At the HSE level, Ga2In2P3As (space group Cmm2) (remark: doubtful: the result may have an error that comes from the set-up or the analysis) shows a Young's modulus (Hill average) of 108.3 GPa.